We ran transition-state theory on rev-vdW-DF2//r²SCAN+rVV10 on the reaction O-H* + RuO4 → O-RuO3(OH)* at a full inhibitor layer of trimethoxy(phenyl)silane (bound by SiPh(OMe)3 + H* → SiC8H11O2* + CH4O; 2.1 per nm²) on amorphous SiO2 with 4.1 OH per nm² (1.45 nm² cell, gas at 10 Pa) (remark: not checked against measurements; one patch of a glass that a learned potential made; the slab has a lower form; with estimated vibrations) and found that its log10 of the rate constant from the adsorbed state in s⁻¹ at 250 °C is -0.9.